DFT results

| Crystal | System | Theory | Remark | E_removal (neutral SiF to infinite separation, unrelaxed) [eV] |
|---|---|---|---|---|
| hydrogen-terminated silicon (111) surface (one H per topmost atom) after uptake of 0.9 HF per square nanometer | recoil ejection of SiF from the surface, whole SiF group kicked along the outward surface normal, 3 Si–Si bonds to the surface, group's Si atom 1.63 Å below the topmost atom, 1.15 nm² cell, 0 K | HSE06 on r2SCAN geometries | the same calculation in r2SCAN missed its lab check on differences between elements' cohesive energies | 6.72 |